With DFT (r2SCAN), we obtain for Pd diffusion via vacancies in niobium disilicide (NbSi<sub>2</sub>) (space group P6<sub>2</sub>22, No. 180) (on the Si sublattice, in a pair with one Si vacancy) a q<sub>Bader</sub>(Pd) at the transition state of -0.87 e, a m_Pd at the TS of 0 μ_B, a V<sub>rel</sub> (saddle point) of 5.9 Å^3, a shortest Pd-Si interatomic distance at the saddle point of 2.44 angstrom and a shortest Pd-Nb interatomic distance at the saddle point of 2.69 angstrom. Calculations on an excess Pd atom in non-crystalline TiSi (largest-void insertion with ionic relaxation, mean of the per-site values) with DFT (r2SCAN) (remark: a learned potential made the glass) yield a Bader partial charge of palladium at the transition state of the lowest-activation-energy hop of -1.24 e, a volume assigned to palladium by Bader partitioning at the transition state of the lowest-activation-energy hop of 19.5 Å^3, a local moment on the Pd atom at the top of the lowest migration barrier of 0 μ_B and a d<sub>NN</sub>(Pd) at the saddle point of the lowest-barrier hop of 2.32 angstrom. Calculations on Pd on Sc's site in ScAl (space group Pm-3m) with DFT (r2SCAN) yield a q<sub>Bader</sub>(Pd) of -2.07 e, a local magnetic moment on Pd of 0 μ_B, a relaxation volume of -7.4 Å^3, a shortest palladium-aluminum distance of 2.67 angstrom and a shortest palladium-scandium distance of 3.38 angstrom. Calculations on an added Pd atom in zirconium(III) nitride (ZrN) (space group Fm-3m, No. 225) (kick-out configuration on an N site) with DFT (r2SCAN) yield a q<sub>Bader</sub>(Pd) of -1.22 e, a local magnetic moment on Pd of 0 μ_B, a relaxation volume of 25.3 Å^3, a shortest palladium-nitrogen distance of 2.02 angstrom and a shortest palladium-zirconium distance of 2.44 angstrom. Calculations on an interstitial Pd atom in titanium disilicide (TiSi<sub>2</sub>) (space group Cmcm, No. 63) with DFT (r2SCAN) yield a q<sub>Bader</sub>(Pd) of -2.40 e, a local magnetic moment on Pd of 0 μ_B, a relaxation volume of 25.1 Å^3, a shortest palladium-silicon distance of 2.22 angstrom and a shortest palladium-titanium distance of 2.80 angstrom.